First-principles data

* InMnV6 [Pm-3]: DFT-r2SCAN density of electronic states g(E) within roughly 0.4 eV on either side of the Fermi level 0.941 states/eV per atom